orthorhombic GaZn₂ZrHf (No. 38) | r2SCAN | number of electrons in occupied 5d states per Hf atom 3.4 | hafnium 5d band centre (filled states only, Fermi level at zero) -1.95 eV | number of electrons in occupied 4d states per Zr atom 3.4 | zirconium 4d band centre (filled states only, Fermi level at zero) -1.73 eV | number of electrons in occupied 3d states per Zn atom 9.9 | zinc 3d band centre (filled states only, Fermi level at zero) -7.38 eV
VIrGa (Cmcm) | r2SCAN | number of electrons in occupied 3d states per V atom 3.9 | vanadium 3d band centre (filled states only, Fermi level at zero) -1.65 eV | number of electrons in occupied 5d states per Ir atom 8.0 | iridium 5d band centre (filled states only, Fermi level at zero) -3.24 eV | number of electrons in occupied 4s states per Ga atom 1.1 | gallium 4s band centre (filled states only, Fermi level at zero) -7.67 eV
orthorhombic PdK₂Sb₂ (No. 63) | r²SCAN+rVV10 | number of electrons in occupied 3p states per K atom 6.0 | occupied K 3p band center relative to the valence band maximum -14.61 eV | number of electrons in occupied 4d states per Pd atom 9.4 | occupied Pd 4d band center relative to the valence band maximum -2.32 eV | number of electrons in occupied 5s states per Sb atom 1.7 | occupied Sb 5s band center relative to the valence band maximum -8.74 eV
orthorhombic C₇H₆Cl₃NO₃ (No. 19) | r²SCAN+rVV10 | number of electrons in occupied 2p states per N atom 3.4 | occupied N 2p band center relative to the valence band maximum -4.50 eV | number of electrons in occupied 3p states per Cl atom 5.0 | occupied Cl 3p band center relative to the valence band maximum -2.79 eV
trigonal PuScCsBr₆ (No. 149) | r²SCAN+U | number of electrons in occupied 4p states per Br atom 5.4 | occupied Br 4p band center relative to the valence band maximum -4.60 eV
Ca2Ag3Sn2 (C2/m) | r2SCAN | number of electrons in occupied 4d states per Ag atom 9.8 | silver 4d band centre (filled states only, Fermi level at zero) -5.07 eV | number of electrons in occupied 5s states per Sn atom 1.7 | tin 5s band centre (filled states only, Fermi level at zero) -7.39 eV | number of electrons in occupied 5p states per Sn atom 3.6 | tin 5p band centre (filled states only, Fermi level at zero) -2.36 eV
orthorhombic NiVZr (No. 74) | r2SCAN | number of electrons in occupied 4d states per Zr atom 3.2 | zirconium 4d band centre (filled states only, Fermi level at zero) -1.95 eV | number of electrons in occupied 3d states per V atom 4.0 | vanadium 3d band centre (filled states only, Fermi level at zero) -1.54 eV | number of electrons in occupied 3d states per Ni atom 8.7 | nickel 3d band centre (filled states only, Fermi level at zero) -2.47 eV
orthorhombic TlVO₉S₂ (No. 19) | r2SCAN | number of electrons in occupied 6s states per Tl atom 1.9 | occupied Tl 6s band center relative to the valence band maximum -1.47 eV | number of electrons in occupied 6p states per Tl atom 0.4 | occupied Tl 6p band center relative to the valence band maximum -3.80 eV | number of electrons in occupied 3d states per V atom 2.9 | occupied V 3d band center relative to the valence band maximum -3.79 eV
cubic CeKFr₂F₆ (No. 225) | r²SCAN+U | number of electrons in occupied 2p states per F atom 5.6 | occupied F 2p band center relative to the valence band maximum -5.36 eV
triclinic AuSbS₂ (No. 2) | r²SCAN+rVV10 | number of electrons in occupied 5d states per Au atom 9.5 | occupied Au 5d band center relative to the valence band maximum -3.10 eV | number of electrons in occupied 5s states per Sb atom 1.8 | occupied Sb 5s band center relative to the valence band maximum -8.27 eV | number of electrons in occupied 5p states per Sb atom 2.5 | number of electrons in occupied 3p states per S atom 4.6
rhombohedral BiSn₂Ag (No. 166) | r²SCAN+rVV10 | number of electrons in occupied 6s states per Bi atom 1.9 | bismuth 6s band centre (filled states only, Fermi level at zero) -10.89 eV | number of electrons in occupied 6p states per Bi atom 3.0 | bismuth 6p band centre (filled states only, Fermi level at zero) -3.06 eV
Gd4Ru6O19 (I23) | r2SCAN | number of electrons in occupied 5d states per Gd atom 1.1 | gadolinium 5d band centre (filled states only, Fermi level at zero) -4.14 eV | number of electrons in occupied 4f states per Gd atom 7.1 | gadolinium 4f band centre (filled states only, Fermi level at zero) -4.30 eV | number of electrons in occupied 4d states per Ru atom 5.8 | ruthenium 4d band centre (filled states only, Fermi level at zero) -4.49 eV
monoclinic AgNaRbAs (No. 11) | r²SCAN+rVV10 | number of electrons in occupied 4p states per Rb atom 6.0 | occupied Rb 4p band center relative to the valence band maximum -11.94 eV | number of electrons in occupied 4d states per Ag atom 9.8 | occupied Ag 4d band center relative to the valence band maximum -4.24 eV | number of electrons in occupied 4s states per As atom 1.8 | occupied As 4s band center relative to the valence band maximum -9.73 eV
orthorhombic CoWSi (No. 62) | r2SCAN | number of electrons in occupied 5d states per W atom 5.1 | tungsten 5d band centre (filled states only, Fermi level at zero) -3.47 eV | number of electrons in occupied 3d states per Co atom 8.0 | cobalt 3d band centre (filled states only, Fermi level at zero) -2.42 eV | number of electrons in occupied 3p states per Si atom 3.0 | silicon 3p band centre (filled states only, Fermi level at zero) -4.95 eV
Y4ZnS3 (I4/mmm) | r2SCAN | number of electrons in occupied 4d states per Y atom 2.3 | yttrium 4d band centre (filled states only, Fermi level at zero) -2.80 eV | number of electrons in occupied 3d states per Zn atom 9.9 | zinc 3d band centre (filled states only, Fermi level at zero) -7.18 eV | number of electrons in occupied 3p states per S atom 4.7 | sulfur 3p band centre (filled states only, Fermi level at zero) -4.92 eV
cubic AlZnMgCa (No. 216) | r2SCAN | number of electrons in occupied 3d states per Zn atom 10 | zinc 3d band centre (filled states only, Fermi level at zero) -7.43 eV | number of electrons in occupied 3p states per Al atom 3.4 | aluminum 3p band centre (filled states only, Fermi level at zero) -1.95 eV
orthorhombic Ga₂PtLa (No. 63) | r2SCAN | number of electrons in occupied 5d states per La atom 2.1 | lanthanum 5d band centre (filled states only, Fermi level at zero) -2.48 eV | number of electrons in occupied 4f states per La atom 0.2 | lanthanum 4f band centre (filled states only, Fermi level at zero) -1.72 eV | number of electrons in occupied 5d states per Pt atom 8.9 | platinum 5d band centre (filled states only, Fermi level at zero) -3.44 eV
orthorhombic La₃SrSe₄ (No. 65) | r²SCAN+rVV10 | number of electrons in occupied 5d states per La atom 2.1 | number of electrons in occupied 4f states per La atom 0.2 | lanthanum 4f band centre (filled states only, Fermi level at zero) -2.48 eV | number of electrons in occupied 4p states per Se atom 4.7 | selenium 4p band centre (filled states only, Fermi level at zero) -4.38 eV
orthorhombic SrEuO₄B (No. 62) | r2SCAN | number of electrons in occupied 2p states per O atom 5.0 | occupied O 2p band center relative to the valence band maximum -2.89 eV
monoclinic Li₂PbO₆H₆ (No. 14) | r2SCAN | number of electrons in occupied 1s states per H atom 0.3 | occupied H 1s band center relative to the valence band maximum -4.70 eV
triclinic C₁₂H₁₄Cl₂N₂Pd (No. 2) | r²SCAN+rVV10 | number of electrons in occupied 2p states per N atom 3.3 | occupied N 2p band center relative to the valence band maximum -5.21 eV | number of electrons in occupied 1s states per H atom 0.7 | occupied H 1s band center relative to the valence band maximum -5.55 eV | number of electrons in occupied 4d states per Pd atom 8.7 | occupied Pd 4d band center relative to the valence band maximum -1.57 eV
eta-carbide-type Cu₃Ti₃O | r2SCAN | number of electrons in occupied 3d states per Ti atom 2.9 | titanium 3d band centre (filled states only, Fermi level at zero) -1.92 eV | number of electrons in occupied 3d states per Cu atom 9.7 | copper 3d band centre (filled states only, Fermi level at zero) -3.36 eV | number of electrons in occupied 2p states per O atom 4.9 | oxygen 2p band centre (filled states only, Fermi level at zero) -7.73 eV
tetragonal MgLaGe₂ (No. 141) | r2SCAN | number of electrons in occupied 5d states per La atom 2.3 | lanthanum 5d band centre (filled states only, Fermi level at zero) -2.34 eV | number of electrons in occupied 4f states per La atom 0.2 | lanthanum 4f band centre (filled states only, Fermi level at zero) -1.54 eV | number of electrons in occupied 4s states per Ge atom 1.4 | germanium 4s band centre (filled states only, Fermi level at zero) -8.93 eV
tetragonal GaZn₂CoLa (No. 123) | r2SCAN | number of electrons in occupied 5d states per La atom 2.7 | lanthanum 5d band centre (filled states only, Fermi level at zero) -2.21 eV | number of electrons in occupied 4f states per La atom 0.2 | lanthanum 4f band centre (filled states only, Fermi level at zero) -1.73 eV | number of electrons in occupied 3d states per Co atom 8.1 | cobalt 3d band centre (filled states only, Fermi level at zero) -1.88 eV